We ran r2SCAN+rVV10 on Cs2ZrI4Cl2 (space group C2/m) and found that its average Cs Bader charge is 0.84 e, its average Zr Bader charge is 2.20 e, its average I Bader charge is -0.62 e and its average Cl Bader charge is -0.70 e.
We ran HSE06 on γ-CuMoO4 and found that its theoretical smallest valence-to-conduction band separation at the same k-point is 3.43 eV.
We ran r2SCAN on La2RhPt6B (space group R-3m) and found that its absorption cross section per particle volume (C_abs/V) for a small sphere immersed in water, 400 to 700 nm is 17 μm²/μm³ and its absorption cross section per particle volume (C_abs/V) for a small sphere immersed in water, 700 to 1350 nm is 4.7 μm²/μm³.
We ran r2SCAN+rVV10 on K2TlGdI6 (space group C2) and found that its Bader volume averaged over K sites is 22.8 Å³, its Bader volume averaged over Tl sites is 33.5 Å³, its Bader volume averaged over Gd sites is 18.4 Å³ and its Bader volume averaged over I sites is 56.2 Å³.
When NiCoMnS3 (space group P2_1/m) is calculated with r2SCAN+rVV10, the electric field gradient (EFG) Vzz at nickel nuclei is 3.38 ×10²¹ V/m², the EFG asymmetry (Ni) is 0.95, the Ni NQCC (absolute value) is 13.2 MHz, the highest-frequency Ni NQR line is 7.54 MHz, the electric field gradient (EFG) Vzz at cobalt nuclei is -5.10 ×10²¹ V/m² and the EFG asymmetry (Co) is 0.51.
We ran HSE06 on 6H-Ba3CaIr2O9 (space group C2/c) and found that its largest absolute integrated magnetization in any Ir atomic sphere is 0.55 μ_B and its largest absolute integrated magnetization in any O atomic sphere is 0.12 μ_B.
When SrScZn4 (space group P6/mmm) is calculated with r2SCAN, the ρ × λ (worst axis) is 34.3 ×10⁻¹⁶ Ω m².
We ran r2SCAN+rVV10 shifted to the HSE06 gap on NbI2Br2 (space group Immm) and found that its refractive index n along [100] at λ = 589 nm is 3.27, its nb(589 nm) is 3.23 and its nc(589 nm) is 2.91.
When Cr2O5 (space group P2_12_12_1) is calculated with r2SCAN+U, the shear modulus μ is 35.4 GPa, the Young's modulus is 84.6 GPa, the negative ratio of transverse to axial strain is 0.20, the D_calc is 3.17 g cm⁻³, the bulk modulus is 45.3 GPa and the universal elastic anisotropy index is 2.3.
We ran r2SCAN+U+rVV10 shifted to the HSE06 gap on V2OF7 (space group Pc) and found that its optical absorption edge at 1 μm⁻¹ (direct transitions only) is 3.14 eV, its theoretical onset energy in excess of the band gap Eg is 0.03 eV, its optical absorption edge at 10 μm⁻¹ (direct transitions only) is 3.81 eV, its α_dir(589 nm) is 0.00 per μm and its ideal solar cell efficiency for a 0.5 μm thick absorber with direct absorption only is 2.9 %.
We ran r2SCAN on Zr5TiIn6 (space group Immm) and found that its first-neighbor distance r(Zr–Ti) is 3.07 Å, its first-neighbor distance r(Zr–In) is 3.08 Å, its NN In–In separation is 3.10 Å and its NN Zr–Zr separation is 3.11 Å.
When PdCrO4 (space group I4_1md) is calculated with r2SCAN, the L* value is 61, the CIE a* is 6, the color parameter b* is -3 and the metric chroma C*ab is 7.